HSE06-D3(BJ)//r2SCAN+rVV10 predicts that the reaction O-H* + AlHMe2 → O-AlHMe* + CH4 (AlHMe2 = hydridodimethylaluminium) on methylated amorphous SiO₂ as a model for SiOCH, with 2.8 Si–CH₃ nm⁻² and 1.4 OH nm⁻² (1.45 nm² cell) (remark: r2SCAN+rVV10 missed its lab check on barriers; one patch of a glass that a learned potential made; the slab may have a lower form) has an energy barrier with respect to the adsorbed state of 0.54 eV and an apparent activation energy relative to the separated reactants of -0.62 eV.